Within r2SCAN+rVV10, Pm-3m RuAl(100) on top of F-43m CdTe(100) is found to have a shortest interatomic distance across the interface of 2.54 Å and a potential step due to the interface dipole of 0.53 eV. R-3 Y6WO12(10-11) on top of I-42d SiO2(101) was studied in r2SCAN+rVV10, where its shortest interatomic distance across the interface equals 1.60 Å. Im-3m Cr(100) on top of Fd-3m Si(100) was studied in r2SCAN+rVV10, where its shortest interatomic distance across the interface equals 2.33 Å and its potential step due to the interface dipole equals -0.92 eV. Within r2SCAN+rVV10, Imm2 Cu2GeTe3(010) on top of P-43n Ag3PO4(110) is found to have a shortest interatomic distance across the interface of 2.03 Å and a potential step due to the interface dipole of -0.73 eV. Pm-3m LaZn(110) on top of I4/mmm Cs2HgO2(001) was studied in r2SCAN+rVV10, where its shortest interatomic distance across the interface equals 2.16 Å and its potential step due to the interface dipole equals 2.33 eV. Within r2SCAN+rVV10, Ccce AuSn4(010) on P4/nmm NdOCl(001) is found to have a shortest interatomic distance across the interface of 3.01 Å and a potential step due to the interface dipole of 0.15 eV. Im-3m W(110) on top of Pnma GdAlO3(100) was studied in r2SCAN+rVV10, where its shortest interatomic distance across the interface equals 2.00 Å and its potential step due to the interface dipole equals 1.22 eV. Fm-3m LaTe(100) on top of I4/mmm Sr4As2O(101) was studied in r2SCAN+rVV10, where its shortest interatomic distance across the interface equals 3.08 Å and its potential step due to the interface dipole equals 1.28 eV. Within r2SCAN+rVV10, Fm-3m YP(100) on top of Pnma YScO3(001) is found to have a shortest interatomic distance across the interface of 2.24 Å and a potential step due to the interface dipole of 0.10 eV. Within r2SCAN+rVV10, F-43m BeTe(100) on top of Cmc21 SrBi2Ta2O9(100) is found to have a shortest interatomic distance across the interface of 1.54 Å and a potential step due to the interface dipole of -0.22 eV. P4/mmm FePt(001) on P212121 As2O5(100) was studied in r2SCAN+rVV10, where its shortest interatomic distance across the interface equals 1.84 Å and its potential step due to the interface dipole equals -1.98 eV. Within r2SCAN+rVV10, Fm-3m TiC(100) on top of I4/mmm La2O2Te(103) is found to have a shortest interatomic distance across the interface of 2.00 Å and a potential step due to the interface dipole of 0.84 eV. Pm-3n Nb3Sn(110) on top of R-3c InF3(10-14) was studied in r2SCAN+rVV10, where its shortest interatomic distance across the interface equals 1.99 Å and its potential step due to the interface dipole equals -2.95 eV. Pm-3m ZrRh3(100) on top of Pm-3m BaZrO3(100) was studied in r2SCAN+rVV10, where its shortest interatomic distance across the interface equals 2.20 Å and its potential step due to the interface dipole equals 2.12 eV. Within r2SCAN+rVV10, I4/mmm Hf3Te2(001) on top of P4/nmm BaHBr(001) is found to have a shortest interatomic distance across the interface of 3.50 Å and a potential step due to the interface dipole of -0.31 eV. Within r2SCAN+rVV10, Fd-3m C(110) on top of I-42m Cu2ZnSiTe4(110) is found to have a shortest interatomic distance across the interface of 1.99 Å.